Formula  Space group  Method  Result
Pd6Au2Si  Amm2, orthorhombic  r2SCAN  N(E_F) 0.37 per eV per atom
YAuGe  P-62m  r2SCAN  resistivity–mean free path product along the worst axis 209 ×10⁻¹⁶ Ω m²